Computed values

NaKSe (space group R-3m) by HSE06 -> calculated lowest direct bandgap 2.258 eV
orthorhombic Sc2InYN4 (space group Cmmm, #65) by sX-LDA -> calculated lowest direct bandgap 1.599 eV
tetragonal yttrium oxytelluride (space group I4/mmm, #139) by r2SCAN -> calculated lowest direct bandgap 2.767 eV
Ca4SeTe3 (space group Cmmm), -3% uniaxial strain along [010] by HSE12s -> calculated lowest direct bandgap 2.259 eV